Computed values

| Formula | Case | Functional | Remark | Result |
|---|---|---|---|---|
| (0001)-oriented β-Si$_{3}$N$_{4}$ with 6.0 NH$_{2}$ and 6.0 NH surface species per nm² | band of the antisymmetric N-H stretch of hydrogen-bonded NH2 bonded to N (mixed with the N-H stretch of NH bonded to Mo and N; one mode per cell) at the reacting site after the step N-MoF5* + N2H4 → N-MoF4(NHNH2)* + HF (earlier: MoF6 binds at N-H and loses F as HF; one surface proton had also moved), cell area 1.5 nm² | PBEsol | not checked against measurements; the product may have lower forms; rough, from few k-points | I$_{IR}$ per cell (in-plane, x + y) 120 km/mol |
| the gas-phase ion-pair formation e⁻ + ZnI2 → ZnI⁺ + I⁻ + e⁻ | - | r2SCAN-D4//ωB97X-D3(BJ) | not checked against measurements | 0 K thermochemical threshold energy 8.67 eV |
| O$_{2}$ molecule at an interstitial site in amorphous InGaZnO with an In:Ga:Zn ratio of 5:1:3 | at a site beside a void where it rests at charge 0 as a triplet O2 molecule, with O bonded to Zn at 2.47 Å, In at 2.64 Å, and O bonded to Zn at 2.40 Å, Fermi level at the conduction band minimum, against O2 gas | HISS | a learned potential made the glass; not checked against measurements, and a related check on crystals missed; without dispersion; one site in one model; includes a lasting rearrangement of the glass | formation energy in charge state -1 0.32 eV |
| a 5-atom Al cluster on Cu(111) | lowest form found, unreacted with the surface | PBEsol | the same calculation in r2SCAN+rVV10 missed its lab check; a larger cell may hold a lower, longer shape | binding energy per atom relative to isolated adatoms (positive = bound) 0.44 eV; single-atom removal energy, referenced to an isolated adatom on the surface 0.86 eV; energy per atom above the bulk-metal reference -0.01 eV; cohesive energy per atom of the adsorbed cluster, including its bonding to the surface, vs. free atoms (positive = bound) 3.82 eV; splitting energy into 3-atom + 2-atom adsorbed clusters 1.08 eV |
| gas-phase dissociation PH(OMe)⁺ → P(OMe) + H⁺ | - | ωB97M-V//ωB97X-D3(BJ) | not checked against measurements | dissociation energy D_0 8.84 eV |
| SiO$_{2}$ (amorphous, dried, strained and exposed Si, free OH: 1.4/nm²) | Hf atom (bonded to 4 F, and to 3 O of the surface) of intact adsorbed HfF4, coverage = 0.69/nm2 | r2SCAN+rVV10 | one small patch, and a learned potential made the glass; the surface is metastable, as it has a lower form; partly dissociated, with a bond stretched by over 18%; at best metastable, as a reacted form is lower | distance from Hf to its nearest bonded F neighbour 1.90 angstrom; d$_{max}$(Hf–F) 2.33 angstrom; shortest Hf(adsorbate)–O(surface) bond length 2.21 angstrom; Hf-O bond length to surface (max) 2.40 angstrom; z coordinate relative to the highest non-hydrogen atom of the slab without adsorbate -0.6 angstrom |
| interstitial O in amorphous InGaZnO4 of low density (4.75 g/cm³) | at a site where it rests at charge 0 as a peroxide ion, with O bonded to Ga at 1.91 Å, In at 2.21 Å, and O bonded to Zn at 2.06 Å, In at 2.22 Å, Fermi level at the conduction band minimum, against ½O2 | HSE06 | a learned potential made the glass; not checked against measurements, and a related check on crystals missed; a single hole may be bound too weakly; one site in one model; a lower form of another sort isn't counted | formation energy in charge state -1 -0.06 eV |
| third transition state in the aqueous cleavage of the Si-Si bond of SiH(OSiH3)2-SiH3 (a cluster model of silicon's native oxide) by water | 3 further explicit waters, in pure water, associative path; at this point: 2 H transfers | B3LYP-D4/C-PCM | - | distance between the central Si and the leaving Si 4.068 angstrom; imaginary frequency (absolute value) 586 1/cm |
| amorphous Al$_{2}$O$_{3}$ surface bearing 7.2 OH groups per nm² | Mo(C6H6)2 adsorbed, 1.11 nm² supercell | r2SCAN+rVV10 | one patch of a glass that a learned potential made; the slab has a lower form | closest Mo···H contact, Mo of the molecule to H of the surface 2.88 angstrom; net Bader charge of the adsorbed molecule 0.03 e |
| reaction acac* → CH3C(CH)O* + CH3CO* on Al/Co-terminated CoAl(110) | acac: acetylacetonate | harmonic transition-state theory on rev-vdW-DF2 | this method missed its lab check on barriers | log10(k$_{f}$/s⁻¹) at 200 °C 7.1; log10(k$_{f}$/s⁻¹) at 300 °C 8.2; log10(k$_{f}$/s⁻¹) at 400 °C 9.0; log10 of the reverse rate constant in s⁻¹ at 300 °C, per site at unit coverages 5.8 |
| clean (0001) surface of ruthenium | reaction HfCp2Cl2 → C10H9Cl2Hf* + H* (by C-H scission; HfCp2Cl2 = dichlorobis(cyclopentadienyl)hafnium), 1.01 nm² supercell | optB88-vdW//r2SCAN+rVV10 | not checked against measurements; other bonds change too | adsorbed-product state energy with respect to the isolated reactants (with annealing of the surface) -1.90 eV |
| otherwise H-covered Si(001) with a (2×1) reconstruction | reaction PH2* + H* → PH* + H2(g) (elimination from an adsorbed fragment; the group's H leaves with the other site's H, and its P atom bonds to that site) at neighbouring atoms of two dimers in one row (Si-PH2 and Si-H), 2.36 nm² surface cell | r2SCAN+rVV10 | - | E$_{ZPE}$(TS) − E$_{ZPE}$(initial state) -0.14 eV; zero-point vibrational contribution to the energy of reaction to the separated products -0.16 eV |